First-principles data

- gas-phase ion-pair formation e⁻ + GeMe3(NSi2H6) → GeMe2(NSi2H6)⁺ + CH3⁻ + e⁻: PBE0-D3(BJ)//ωB97X-D3(BJ) (remark: not checked against measurements) thermochemical threshold energy at 0 K 9.49 eV
- gas-phase silylation Mo(CH2CHCH2)Cp(CO)2 + SiH4 → Mo(CH2CHCH2)(SiH3)(CO)2 + CpH: transition-state theory with Eckart tunneling on r2SCAN-D4//ωB97X-D3(BJ) (remark: not checked against measurements) log10 of the rate constant in cm³ molecule⁻¹ s⁻¹ (100 °C, high-pressure limit) -45.2, log10 of the rate constant in cm³ molecule⁻¹ s⁻¹ (200 °C, high-pressure limit) -38.4, log10 of the rate constant in cm³ molecule⁻¹ s⁻¹ (300 °C, high-pressure limit) -33.9, log10 of the rate constant in cm³ molecule⁻¹ s⁻¹ (400 °C, high-pressure limit) -30.7
- amorphous oxide with a metal composition of In:Ga:Zn = 10:1:1, O atom (neighbours In at 2.11 Å (which has 5 O), In at 2.23 Å (4 O), In at 2.25 Å (5 O), In at 2.34 Å (5 O); 2.09 Å from the defect) at an O vacancy (charge +2; the missing O was bonded to 4 In; nearest metals In at 2.1 Å, In at 2.3 Å, In at 2.7 Å, In at 2.9 Å and In at 3.2 Å): r2SCAN with a full core hole (remark: such values missed their lab check; a learned potential made the glass) shift of the onset of the O K-edge absorption (relative to the same atom without the defect) 0.20 eV, shift of the centroid of the O K-edge absorption (relative to the same atom without the defect) -0.05 eV
- CH3CH2CH2CH3 adsorbed on Si-terminated NbSi2(10-12): rev-vdW-DF2 (remark: this method missed its lab check) adsorption energy (negative if bound) -0.40 eV, formation energy (against CH4(g) and H2(g)) 1.56 eV